bixbyite indium oxide, F–Zn defect pair (F_{O}–Zn_{In}), minimum-energy configuration at every charge state / DD-r2SCAN (remark: not checked against measurements) / transition level above valence band (+1/0) 0.96 eV / pressure coefficient of the transition level's height above the valence band (+1/0) -2 meV/GPa / pressure coefficient of the transition level's depth below the conduction band (+1/0) 37 meV/GPa
InGaZnO4 (amorphous, surface OH: 6.9 nm⁻²), band of the O-H stretch of weakly hydrogen-bonded OH bonded to Ga (one mode per cell) at the reacting site before the step O-H* + Si2Cl6 → O-Si(SiCl3)Cl2* + HCl (SiCl3 = trichlorosilyl), cell area 1.2 nm² / rev-vdW-DF2 (remark: not checked against measurements; one small patch, and a learned potential made the glass) / infrared intensity (per cell, field normal to the surface) 5.7 km/mol